HSE06 predicts that the point defect Mg_Zr in monoclinic zirconium(IV) oxide (net spin 2 μB at charge +2 and 1 μB at charge +1) (remark: the same atoms are lower as another defect; from an extrapolated curve; such values missed their lab check) has an energy released on relaxing charge state +2 from the equilibrium geometry of charge state +1 to its own of 1.01 eV and a Huang–Rhys factor for lattice relaxation after the charge-state change +1 → +2, evaluated in charge state +2 of 26. DD-r2SCAN gives the Ti_Hf–N_i center in monoclinic hafnium(IV) oxide (P21/c, #14) (net spin 1 μB at charge -2 and 0 μB at charge -3, in a metastable form at charge -2) (remark: one charge is never the lowest (negative U); the same atoms are lower as another defect; such values missed their lab check) an energy released on relaxing charge state -2 from the equilibrium geometry of charge state -3 to its own of 1.91 eV, a Huang–Rhys factor for lattice relaxation after the charge-state change -3 → -2, evaluated in charge state -2 of 75, an effective harmonic phonon energy of the q = -2 potential energy curve in the -2/-3 configuration coordinate diagram of 23 meV, an energy released on relaxing charge state -3 from the equilibrium geometry of charge state -2 to its own of 1.67 eV, a Huang–Rhys factor for lattice relaxation after the charge-state change -2 → -3, evaluated in charge state -3 of 65 and an effective harmonic phonon energy of the q = -3 potential energy curve in the -2/-3 configuration coordinate diagram of 22 meV. HSE06 predicts that the Ge_Si–Se_Si center in c-elemental silicon (net spin 1 μB at charge +1 and 0 μB at charge 0) (remark: such values missed their lab check) has an energy released on relaxing charge state +1 from the equilibrium geometry of charge state 0 to its own of 0.02 eV, a Huang–Rhys factor for lattice relaxation after the charge-state change 0 → +1, evaluated in charge state +1 of 0.54, an effective harmonic phonon energy of the q = +1 potential energy curve in the +1/0 configuration coordinate diagram of 35 meV, an energy released on relaxing charge state 0 from the equilibrium geometry of charge state +1 to its own of 0.02 eV, a Huang–Rhys factor for lattice relaxation after the charge-state change +1 → 0, evaluated in charge state 0 of 0.53 and an effective harmonic phonon energy of the q = 0 potential energy curve in the +1/0 configuration coordinate diagram of 34 meV. DD-r2SCAN predicts that the Mg_Ga–V_Ga center in wurtzite gallium mononitride (net spin 2 μB at charge -2 and 1 μB at charge -3) (remark: the pair isn't bound at some charges; such values missed their lab check) has an energy released on relaxing charge state -2 from the equilibrium geometry of charge state -3 to its own of 0.61 eV, a Huang–Rhys factor for lattice relaxation after the charge-state change -3 → -2, evaluated in charge state -2 of 14, an effective harmonic phonon energy of the q = -2 potential energy curve in the -2/-3 configuration coordinate diagram of 36 meV, an energy released on relaxing charge state -3 from the equilibrium geometry of charge state -2 to its own of 0.67 eV, a Huang–Rhys factor for lattice relaxation after the charge-state change -2 → -3, evaluated in charge state -3 of 15 and an effective harmonic phonon energy of the q = -3 potential energy curve in the -2/-3 configuration coordinate diagram of 39 meV. HSE06 predicts that the N_C–N_i center in 4H-carborundum (P63mc, #186) (on the quasi-cubic site of C, net spin 1 μB at charge +1 and 0 μB at charge 0, in a metastable form at charge 0) (remark: it has rearranged away from the named sites; such values missed their lab check) has an energy released on relaxing charge state +1 from the equilibrium geometry of charge state 0 to its own of 1.18 eV, a Huang–Rhys factor for lattice relaxation after the charge-state change 0 → +1, evaluated in charge state +1 of 24, an effective harmonic phonon energy of the q = +1 potential energy curve in the +1/0 configuration coordinate diagram of 48 meV, an energy released on relaxing charge state 0 from the equilibrium geometry of charge state +1 to its own of 0.98 eV, a Huang–Rhys factor for lattice relaxation after the charge-state change +1 → 0, evaluated in charge state 0 of 16 and an effective harmonic phonon energy of the q = 0 potential energy curve in the +1/0 configuration coordinate diagram of 57 meV. r2SCAN gives Os on Al's site in wurtzite AlN (P63mc) (net spin 3 μB at charge -2 and 2 μB at charge -3) (remark: such values missed their lab check) an energy released on relaxing charge state -2 from the equilibrium geometry of charge state -3 to its own of 0.88 eV, a Huang–Rhys factor for lattice relaxation after the charge-state change -3 → -2, evaluated in charge state -2 of 35, an effective harmonic phonon energy of the q = -2 potential energy curve in the -2/-3 configuration coordinate diagram of 20 meV, an energy released on relaxing charge state -3 from the equilibrium geometry of charge state -2 to its own of 0.92 eV, a Huang–Rhys factor for lattice relaxation after the charge-state change -2 → -3, evaluated in charge state -3 of 31 and an effective harmonic phonon energy of the q = -3 potential energy curve in the -2/-3 configuration coordinate diagram of 24 meV. r2SCAN predicts that the B_Si–C_N center in β-trisilicon tetranitride (on the N site with 3 Si neighbours at a mean 1.73 Å, net spin 0 μB at charge +2 and 1 μB at charge +1) (remark: a lower electronic state was found; one charge would lose its carrier to a band; such values missed their lab check) has an energy released on relaxing charge state +2 from the equilibrium geometry of charge state +1 to its own of 0.62 eV, a Huang–Rhys factor for lattice relaxation after the charge-state change +1 → +2, evaluated in charge state +2 of 16, an effective harmonic phonon energy of the q = +2 potential energy curve in the +2/+1 configuration coordinate diagram of 30 meV, an energy released on relaxing charge state +1 from the equilibrium geometry of charge state +2 to its own of 1.97 eV, a Huang–Rhys factor for lattice relaxation after the charge-state change +2 → +1, evaluated in charge state +1 of 33 and an effective harmonic phonon energy of the q = +1 potential energy curve in the +2/+1 configuration coordinate diagram of 56 meV. HISS gives Tc on Zn's site in wurtzite ZnO (P63mc) (net spin 3 μB at charge +2 and 4 μB at charge +1, in a metastable form at charge +2) (remark: such values missed their lab check) an energy released on relaxing charge state +2 from the equilibrium geometry of charge state +1 to its own of 1.29 eV, a Huang–Rhys factor for lattice relaxation after the charge-state change +1 → +2, evaluated in charge state +2 of 33, an effective harmonic phonon energy of the q = +2 potential energy curve in the +2/+1 configuration coordinate diagram of 37 meV, an energy released on relaxing charge state +1 from the equilibrium geometry of charge state +2 to its own of 1.36 eV, a Huang–Rhys factor for lattice relaxation after the charge-state change +2 → +1, evaluated in charge state +1 of 35 and an effective harmonic phonon energy of the q = +1 potential energy curve in the +2/+1 configuration coordinate diagram of 35 meV.